* NiBiLaBaO6 (P1, no. 1): r²SCAN+U B0 130 GPa
* Sr2ZrRh4Sb3 (P-4m2): r2SCAN meta-GGA B0 108 GPa
* Fe8Ba6S15 (I4/m, no. 87): r2SCAN meta-GGA B0 46 GPa
* Heusler AlTaCo2: r2SCAN meta-GGA B0 215 GPa